Calculated properties

[PBEsol on HSE06 geometries] monoclinic HfO₂ (P2₁/c, No. 14), pair made of substitutional Ba on the Hf site and substitutional Ti on the Hf site (Ba_Hf–Ti_Hf), q = -3, S = 1/2, approximately C1 symmetry: total spin-up minus spin-down population of the Ba atoms = 0.00 electrons, total spin-up minus spin-down population of the Hf atoms = 0.06 electrons, total spin-up minus spin-down population of the O atoms = 0.12 electrons, total spin-up minus spin-down population of the Ti atoms = 0.82 electrons